Simulation summary

Q: What does r²SCAN give for S substituting for Si at the coincidence interface of Si-terminated CoSi2(111) with bcc Ta(110) (most stable site, one solute atom per 1.22 nm², matched at 5:8 surface cells, rotated by 24.7°, Ta strained by 0.5% and -1.5%) (remark: an idealized interface, with no sites tried inside the Ta)?
A: The shortest S–Co interatomic distance involving the solute is 2.10 Å, the shortest S–Ta interatomic distance involving the solute is 2.33 Å, the shortest S–Si interatomic distance involving the solute is 2.63 Å, the atoms-in-molecules (AIM) charge of the S solute atom is -0.93 e and the Voronoi polyhedral volume of the S solute atom is 13.3 Å3.

Task: estimate the r2SCAN+rVV10 result for S substituting for Si at the coincidence interface of B20 CoSi(001) with two sheets of graphene (most stable site, one solute atom per 0.77 nm², matched at 4:15 surface cells, rotated by 15°, graphene strained by 0.8% and -3%) (remark: an idealized interface, with no sites tried inside the graphene; may not be fully relaxed; the host has moments that may be an artifact; the interface was relaxed in a higher electronic state).
Answer: shortest S–Co interatomic distance involving the solute 2.22 Å, shortest S–Si interatomic distance involving the solute 2.78 Å, atoms-in-molecules (AIM) charge of the S solute atom -0.68 e and Voronoi polyhedral volume of the S solute atom 15.1 Å3